Simulation summary

With HSE06 (partly with r²SCAN force constants) + T-matrix and Boltzmann transport, we obtain for a substitutional W impurity at the Si site in 3C-SiC (F-43m) (charge +2, defect conc. 1E20 cm-3, w/o free-carrier scattering) (remark: the same calculation in r2SCAN missed its lab check on dopants that give free carriers; the defect's scattering is probably a little low; from a small supercell, whose images affect the defect strongly) a mean phonon-defect scattering rate (2 THz) of 3.5 ns⁻¹, a mean phonon-defect scattering rate (3 THz) of 44 ns⁻¹, a mean phonon-defect scattering rate (4 THz) of 690 ns⁻¹, a mean phonon-defect scattering rate (6 THz) of 150 ns⁻¹, a mean phonon-defect scattering rate (8 THz) of 97 ns⁻¹ and a mean phonon-defect scattering rate (12 THz) of 95 ns⁻¹.